With r²SCAN+rVV10, we obtain for a surface Mo atom (bonded to 10 Mo, and to C and O of the adsorbate; 0.1 Å above the adsorbate-free surface's top heavy atom; one of 3 alike) beside the adsorbed product of the step Co(C5H5)(CO)* → Co(C5H5)* + CO* (earlier: CoCp(CO)2 dissociates at its bond to CO) on bare (110)-oriented molybdenum surface (surface coverage 0.89 nm⁻²) (remark: the product may have lower forms) a smallest bond length d(Mo–Mo) of 2.64 Å, a maximum Mo–Mo bond length of 3.24 Å, a d(Mo–C_ads) of 2.33 Å and a d(Mo–O_ads) of 2.38 Å.